Computed values

HSE06+D3(BJ) run on Bi2Te2Se in Cm (remark: doubtful: it includes the strain energy of another functional's geometry) finished: energy relative to the composition-weighted average of Bi2Te3 and Bi2Se3 in their R3m forms = 12.93 meV atom⁻¹